orthorhombic intermetallic Cu2In in Cmcm, No. 63, (001)-plane biaxial strain: +1.5% by PBEsol (remark: without LO-TO splitting) -> top optical phonon 228 cm⁻¹
monoclinic ordered Ta0.5Nb0.5PtS3Se in Cm, No. 8, (001)-plane biaxial strain: -4.5% by r²SCAN+D3(BJ) (remark: without LO-TO splitting) -> top optical phonon 416 cm⁻¹
orthorhombic intermetallic Sc2Cd in Cmcm, No. 63 by HSE06 (remark: without LO-TO splitting) -> top optical phonon 236 cm⁻¹
trigonal ordered Cs0.5Li0.5AgTe in P-3m1, No. 164 by SevenNet-0+D3(BJ) (machine-learned potential) (remark: without LO-TO splitting) -> top optical phonon 194 cm⁻¹